Task: estimate the r²SCAN result for Au solute at the Σ3 (112)[1-10] STGB in fcc Cu (one solute atom per 0.63 nm²) (remark: this method missed its lab check).
Answer: segregation energy at the most stable site, relative to a substitutional site in bulk Cu (negative = favorable segregation) -0.23 eV